DFT results

crystal  space group  theory  Zn 3d electron count per atom (filled states)  occupied Zn 3d band center relative to the Fermi level [eV]  Sn 5s electron count per atom (filled states)  occupied Sn 5s band center relative to the Fermi level [eV]  Sn 5p electron count per atom (filled states)  occupied Sn 5p band center relative to the Fermi level [eV]
MgZnSn  P63mc  DFT-r2SCAN  10  -8.09  1.7  -7.97  4.1  -3.09